First-principles data

TaZr2N3 (space group Immm) (constrained to the Zr2VN3 lattice) was studied in LDA, where its density of states within about 0.2 eV of the Fermi energy equals 0.346 states/eV per atom.
Within r2SCAN, Hg2OS (space group Cm) is found to have a ΔEf of -0.21 eV/atom.
Al2TiSi2 (space group P-3m1) was studied in HSE06 (remark: doubtful: it includes the strain energy of another functional's geometry), where its ΔEf equals -0.09 eV/atom.
Within PBEsol, SrHgSn (space group P63mc) (+2% uniaxial strain along [0001]) is found to have a V/N of 28.3 Å³ per atom.
Ga4HgP4Te (space group R3m) was studied in BLYP, where its density of states within about 0.2 eV of the Fermi energy equals 0.065 states/eV per atom.
Pb2Hg4Se3S3 (space group P1) (+2% biaxial strain in the (001) plane) was studied in HSE06, where its computed Eg^dir equals 2.061 eV.
GaNiRhSc (space group F-43m) was studied in mBEEF, where its V/N equals 14.3 Å³ per atom.
Within r2SCAN, Ag2PdZr (space group I4/mmm) is found to have a V/N of 17.5 Å³ per atom.